Simulation summary

compound	symmetry	system	method	remark	result
Ge1 Pt2 Si1	P21/m, monoclinic	-	PBE	doubtful: it includes the strain energy of another functional's geometry	formation enthalpy -0.54 eV/atom
hP12-tungsten diboride	P63/mmc, hexagonal	Mo_W, site fraction 1/16	PBEsol	-	density of electronic states g(E) within roughly 0.4 eV on either side of the Fermi level 0.276 states/eV per atom
C1 N4 Ti5	Immm, orthorhombic	(010)-oriented surface, 4.3 Å slab	PBE	-	density of electronic states g(E) within roughly 0.2 eV on either side of the Fermi level 0.490 states/eV per atom
WMo2S3Se3	Cm	sheet, 1 layer	r2SCAN+D3(BJ)	doubtful	E_vac − E_CBM 3.91 eV
Nb1 S1 Te3 W1	-	isolated sheet	LDA	-	mean NN distance 2.570 Å; vertical distance between the top and bottom atoms 3.885 Å; lattice parameter a 3.329 Å; lattice constant b 5.987 Å; average bond length from S to its 3 closest atoms 2.393 Å; average bond length from Te to its 3 closest atoms 2.756 Å
lithium	Im-3m, cubic	(110)-oriented surface, 12.1 Å slab	r²SCAN	-	specific surface energy 0.48 J/m²
Al1 Ga3 N6 Y2	P1, triclinic	-	PBEsol	-	calculated energy band gap 2.39 eV
Co4 Fe1	I4/mmm, tetragonal	(110)-oriented surface, 5.3 Å slab	PBE	-	net magnetization 1.95 Bohr magnetons per atom
β-silicon nitride	-	(0001)-oriented surface, 4.4 Å slab	PBEsol	-	ionization potential 5.88 eV
α-CdSO4	Pmn21	(100) surface, 6.6 Å film	HSE06@PBE	-	calculated energy band gap 4.66 eV
Al1 As2 Ga1	-	(11-20) thin film, ≈8-Å-thick layer, film plane {110} in the underlying cubic frame	HSE06@PBE	-	calculated min. direct gap 2.150 eV
C5 Mo6	C2/m, monoclinic	(110)-oriented surface, 8.8 Å slab	r2SCAN+SOC	doubtful: it includes the strain energy of another functional's geometry	specific surface energy 1.79 J/m²
Cd1 Mg6 O8 Zn1	Cm, monoclinic	-	MACE-MPA-0 (machine-learned potential)	-	volume per atom 12.7 Å3/atom
molybdenum trioxide-II	P21/m, monoclinic	isolated sheet, 2-layer-thick film	vdW-DF-cx	-	cleavage energy 0.36 J/m²
Pb2 Se1 Te1	R-3m, rhombohedral	(11-20)-oriented surface, 8.8 Å slab	BLYP	-	ionization potential 4.54 eV
Co1 Ni3 Si4	R3, rhombohedral	Ga_Si (next to 1 Co, 6 Ni and 6 Si), site fraction 1/16	PBE	-	lattice parameter a 6.354 Å; c 7.796 Å; average nearest-neighbor distance at the 13-coordinate dopant site 2.610 Å; atomic volume change ΔΩ/Ω_0 0.630 %